Computed values

FeNbSe$_4$ [Cm, No. 8], (100) biaxial strain, ε = +0.5% by LDA => density of states at the Fermi level 0.364 states/eV per atom
ordered Ta$_{0.75}$Nb$_{0.25}$C [Pm$\bar{3}$m, No. 221], (001) biaxial strain, ε = +2.4% by PBE+SOC => density of states at the Fermi level 0.352 states/eV per atom